Calculated properties

Within r2SCAN+rVV10, butanethiol adsorbed on OH-terminated amorphous TiO2 (4.1 OH nm⁻²) (lateral cell area: 1.46 nm²) (remark: one patch of a glass that a learned potential made) is found to have a shortest distance from the molecule's S to the surface's Ti of 2.70 Å and a net Bader charge of the adsorbed molecule of 0.12 e. Within DFT-HSE06, a vacancy–vacancy defect pair (Va_In–Va_O) in InGaZnO4 (space group #10) (Ga and Zn ordered in rows, charge 0, spin 1/2, on the In site with 6 O at a mean 2.19 Å and the O site with 3 In and 1 Zn at a mean 2.12 Å, about Cs symmetry, nucleus: O with 1 Zn at 2.02 Å and 2 In at 2.22 Å, with the most spin) is found to have a net p spin on the atom (in its PAW sphere) of 0.724 electrons. Within rev-vdW-DF2, the reaction AlH3(N(CH3)3)* → AlH3* + N(CH3)3* on Al/Ni-terminated NiAl(110) precovered with 3.7 (Cp) per nm² (1.64 nm² cell) (remark: this method missed its lab check on clean surfaces' barriers; only an estimate, as no saddle converged; the clean surface's cell may differ in width; the clean surface's value is doubtful) is found to have an energy of the transition state less that on the clean surface, both relative to the gas of 0.85 eV. Within HSE06 ΔSCF on r2SCAN+rVV10 geometries, a surface Al atom (bonded to 3 O, and to 2 Cl of the adsorbate; 0.5 Å above the adsorbate-free surface's top heavy atom) beside reacted Si2Cl6 (split into Cl5Si2 (on Al and O) and Cl (on Al)) on pristine α-Al2O3(0001) (adsorbate coverage of 0.73 per nm²) (remark: its lab check passed, but had no case like this; other products may be lower) is found to have a core-level Al 2p3/2 binding-energy shift (relative to the substrate's own line) of 0.68 eV. Within r2SCAN on r2SCAN+rVV10 geometries, a C atom (bonded to 3 H and N; one of 8 alike) of intact adsorbed Hf(NMe2)4 on amorphous HfO2 with a surface OH density of 6.7 nm⁻² (adsorbate coverage of 0.84 per nm²) (remark: one small patch, and a learned potential made the glass; at best metastable, as a reacted form is lower; a bond of the surface opens) is found to have a Bader charge of C (ground state) of 0.37 e, a Bader charge of C (with the core hole, counting its charge) of -0.74 e, an adsorbate's gain of Bader electrons with the core hole (which overstates the charge transfer) of 0.12 and a range of the initial-state C 1s shifts over the like atoms (highest less lowest) of 0.57 eV. Within LAK + Boltzmann transport with a constant mean free path, SrNi2P2 (space group #139) (r2SCAN-optimized geometry) (remark: the same calculation in r2SCAN missed its lab check; so anisotropic that a polycrystal's value can lie far from the mean) is found to have an apparent carrier density from the size of the mean Hall coefficient at 295 K of 50.9 ×10²² cm⁻³ and a Hall mobility at 295 K per nm of mean free path of 0.114 cm²/(V s). Within ωB97M-V//r2SCAN+rVV10, the reaction O-H* + GaEt3 → O-GaEt2* + C2H6 (first ligand exchange) on α-cristobalite SiO2(101) with 4.9 single silanols per nm² (1.63 nm² cell) (remark: r2SCAN+rVV10 missed its lab check on barriers) is found to have an activation barrier (from the adsorbed state) of 0.89 eV, a transition-state energy (relative to the separated reactants) of -0.12 eV, a reverse barrier (from the adsorbed products) of 1.75 eV and an overall barrier (largest rise from any state to a later one, desorption included) of 0.89 eV. the decomposition of CH3CH2OH* to CH3CH2O* + H* on the (0001) surface of ruthenium precovered with ethylbenzene at 1.3 molecules per square nanometer (1.59 nm² cell, PhEt: ethylbenzene) was studied in RPBE//rev-vdW-DF2 (remark: the reactant is unbound in this method, so this means little), where its activation barrier from the adsorbed reactant equals 0.88 eV. Within rev-vdW-DF2, the reaction MoCp2* + H* → Mo(Cp)* + CpH* on Si-terminated Mo3Si(110) (remark: this method puts whole depositions too far uphill) is found to have a reaction energy (each species adsorbed separately) of -1.48 eV. Within r2SCAN+rVV10, a surface O atom (bonded to 3 Ti; accepting an H bond from N; 0.1 Å below the adsorbate-free surface's top heavy atom) beside reacted HNMe2 (turned into C2H8N (with H from the slab, with no bond to the surface)) on O-terminated TiN(111) (1 ML of O on the sites of the next N layer, with H on one third of the O atoms) (adsorbate coverage of 1.08 per nm²) (remark: an idealized termination; other products may be lower) is found to have a shortest bond length O-Ti of 2.00 Å, a longest bond length O-Ti of 2.05 Å and a hydrogen-bond length from H to its acceptor (accepted from N) of 1.56 Å. polar o-Hf0.5Zr0.5O2 with 6.25% of the cations replaced by Y and 1.56% of the O sites left vacant as compensation (one Hf15Zr15Y2O63 quasi-random supercell as a single-domain (001) film, equibiaxial strain of +3%, Voigt axes set with 1 on the long axis and 3 on the polarization vector counted from the fluorite structure) was studied in DFT (LDA) (remark: not checked against measurements), where its piezoelectric constant e33 equals -2.30 C/m², its piezoelectric constant e31 equals -2.72 C/m², its piezoelectric constant e32 equals -1.93 C/m², its piezoelectric constant e15 equals -0.55 C/m² and its piezoelectric constant e24 equals 0.44 C/m². a shorted capacitor of tetragonal (P4mm) BaTiO3 (001) between Pt(001) electrodes (17 cation planes thick, ending in TiO2, at -1% biaxial strain, fcc Pt strained to fit the film, abrupt single-domain model) was studied in PBEsol on r2SCAN+rVV10 geometries (remark: the same calculation in r2SCAN+rVV10 missed its lab check; sensitive to the k-mesh; carriers spilled into the film in r2SCAN+rVV10, so barriers and fields reflect a pinned band edge, not the interface; includes any change in the interface's bonding), where its change in the electron barrier on polarization switching (pointing away from the electrode minus toward it) equals 0.66 eV.